Computed values

At the r2SCAN level, KIr2SbAs (space group P4/nmm) shows a volume per atom of 23.6 Å3/atom. At the r2SCAN level, TaPdPt (space group Ama2, no. 40) shows a volume per atom of 16.0 Å3/atom. According to PBE, Sc2TiB5 (space group Cmcm, no. 63) has a volume per atom of 10.2 Å3/atom. According to r2SCAN, Cs3Pb3Bi (space group P-1, no. 2) has a volume per atom of 51.2 Å3/atom.